Computed values

| Compound | Case | Method | Remark | Result |
|---|---|---|---|---|
| NH<sub>3</sub>-mediated hydrolytic cleavage of the Si–Si bond of the silicon model cluster SiH(SiH<sub>3</sub>)F-SiH<sub>3</sub> in water | with 3 extra explicit water molecules and 1 M etchant, via an associative route other than the lowest route identified | r²SCAN-D4/SMD//B3LYP-D4 | this method missed its lab check | ΔG‡(25 °C, largest rise from reactants or any earlier minimum) 38.8 kJ/mol |
| F⁻-induced rupture of the Si–Si bond in the model SiGe cluster SiF<sub>3</sub>-Si(SiH<sub>3</sub>)(GeH<sub>3</sub>)<sub>2</sub> in water | 3 additional explicit water molecules, 1 M etchant, associative mechanism | LC-ωPBE-D3(BJ)/SMD//B3LYP-D4 | this method missed its lab check | Gibbs free energy of the first intermediate (adduct) relative to the separated reactants at 25 °C -19.9 kJ/mol; ΔG‡(TS2) with respect to the separated reactants for Si–O bond formation at 25 °C 7.4 kJ/mol; relative Gibbs energy of the adduct INT2 (25 °C, separated reactants as zero) -5.7 kJ/mol; Gibbs energy of the third transition state relative to the separated reactants (Si-Si breaks and H transfer, 25 °C) 48.3 kJ/mol; ΔG(isolated reactants → IM3) at 25 °C (bond broken and new group on the center in IM3) 28.9 kJ/mol; Gibbs free energy of the product complex relative to the separated reactants at 25 °C -102.3 kJ/mol |
| cyclo[CH(SiI<sub>2</sub>)CHCHCHCH]* → (Cp)* + SiI<sub>2</sub>* on the Ni/Si-terminated NiSi(010) surface (axes b < a < c) | - | harmonic transition-state theory on r²SCAN+rVV10//rev-vdW-DF2 | the same calculation in rev-vdW-DF2 missed its lab check on barriers; the barrier may be far too high, as the path may not begin at the reactant's lowest pose | lg(k<sub>rev</sub>/s⁻¹) at 300 °C, site-normalised, unit coverages 0.1 |
| the product complex of the gas-phase ligand exchange InHF2 + AlH3 → InH2F + AlH2F | singlet | r²SCAN-D4//ωB97X-D3(BJ) | not checked against measurements | ΔH(298 K) relative to separated reactants -346.5 kJ/mol |